Computed values

With phonons at Γ and the response to a field (r2SCAN+rVV10), we obtain for lithium silver chloride (Li$_4$AgCl$_5$) (space group I4/mmm, #139) (temperature: 300, carriers: electrons, doping: 19) a static permittivity entered in the AMSET transport calculation of 17.7 and an effective phonon energy for polar optical scattering of 36 meV.

Calculations on LiSrBi intermetallic (space group P6$_3$/mmc, #194) (temperature: 600, bands: hse06, carriers: electrons, doping: 19) with phonons at Γ and the response to a field (r2SCAN) yield a static permittivity entered in the AMSET transport calculation of 23.3 and an effective phonon energy for polar optical scattering of 17 meV.

With phonons at Γ and the response to a field (PBEsol), we obtain for HoCuS2 (space group P3m1) (temperature: 300, carriers: holes, doping: 19) a static permittivity entered in the AMSET transport calculation of 15.4 and an effective phonon energy for polar optical scattering of 32 meV.

With phonons at Γ and the response to a field (r2SCAN), we obtain for zinc beryllium sulfide (ZnBe$_4$S$_5$) (space group Cm, #8) (temperature: 300, bands: hse06, carriers: holes, doping: 19) a static permittivity entered in the AMSET transport calculation of 7.5 and an effective phonon energy for polar optical scattering of 62 meV.

With phonons at Γ and the response to a field (r2SCAN), we obtain for AcAl2H (space group P3m1) (temperature: 300, bands: hse06, carriers: holes, doping: 19) a static permittivity entered in the AMSET transport calculation of 43.3 and an effective phonon energy for polar optical scattering of 42 meV.

With phonons at Γ and the response to a field (r2SCAN), we obtain for zinc beryllium sulfide (ZnBe$_2$S$_3$) (space group Pmn2$_1$, #31) (temperature: 300, bands: hse06, carriers: holes, doping: 19) a static permittivity entered in the AMSET transport calculation of 7.7 and an effective phonon energy for polar optical scattering of 56 meV.

With phonons at Γ and the response to a field (r2SCAN+rVV10), we obtain for MoSeS (space group P6$_3$mc, #186) (temperature: 300, bands: hse06, carriers: holes, doping: 19) a static permittivity entered in the AMSET transport calculation of 12.6 and an effective phonon energy for polar optical scattering of 34 meV.

Calculations on thallium indium selenide (TlInSe$_2$) (space group P6$_3$/mmc, #194) (temperature: 600, carriers: electrons, doping: 19) with phonons at Γ and the response to a field (r2SCAN+rVV10) yield a static permittivity entered in the AMSET transport calculation of 31.0 and an effective phonon energy for polar optical scattering of 19 meV.

With phonons at Γ and the response to a field (r2SCAN), we obtain for TeO3 (space group R-3c) (temperature: 300, bands: hse06, carriers: holes, doping: 19) a static permittivity entered in the AMSET transport calculation of 12.7 and an effective phonon energy for polar optical scattering of 62 meV.

Calculations on ordered Hg$_{0.25}$Zn$_{0.75}$Te (space group I-42m, #121) (temperature: 300, bands: hse06, carriers: electrons, doping: 19) with phonons at Γ and the response to a field (r2SCAN+rVV10) yield a static permittivity entered in the AMSET transport calculation of 12.5 and an effective phonon energy for polar optical scattering of 17 meV.

Calculations on lithium mercury telluride (Li$_2$Hg$_2$Te$_3$) (space group Imm2, #44) (temperature: 300, carriers: electrons, doping: 19) with phonons at Γ and the response to a field (r2SCAN+rVV10) yield a static permittivity entered in the AMSET transport calculation of 16.0 and an effective phonon energy for polar optical scattering of 15 meV.

Calculations on Cu3NbPdTe4 (space group P-43m) (temperature: 300, bands: hse06, carriers: electrons, doping: 19) with phonons at Γ and the response to a field (r2SCAN) yield a static permittivity entered in the AMSET transport calculation of 14.4 and an effective phonon energy for polar optical scattering of 12 meV.